Q: What does MACE-MPA-0 (machine-learned potential) give for Sn3N4 (space group P63/m) (at 20 GPa, started as P63)?
A: The ΔH relative to P63/m is -158.9 meV/atom.